DFT results

- SrCa6 (space group R-3): PET-OMat-S (machine-learned potential) E_form 0.03 eV atom⁻¹
- W2RuCo (space group P4/mmm, no. 123): LDA E_form 0.01 eV atom⁻¹
- trilithium phosphate (space group I-42m, no. 121): PBEsol E_form -2.47 eV atom⁻¹ [experimental value: Li3PO4 (phase not stated): formation enthalpy = -2095.8 kJ/mol, or -2.7152 eV/atom (298.15 K)]
- B2AsSb (space group Aem2, no. 39): PBEsol E_form 0.21 eV atom⁻¹
- RbKAuBr4 (space group Pmmm, no. 47): r2SCAN E_form -1.34 eV atom⁻¹
- In2Ga2Te3Se3 (space group Cm, no. 8): rev-vdW-DF2 E_form -0.36 eV atom⁻¹
- Mg4Mn3S6Se (space group R3m, no. 160): PBEsol E_form -0.94 eV atom⁻¹
- ZrSeTe (space group Cm, no. 8): PET-OMat-S (machine-learned potential) (remark: doubtful: it includes the strain energy of another functional's geometry) E_form -1.12 eV atom⁻¹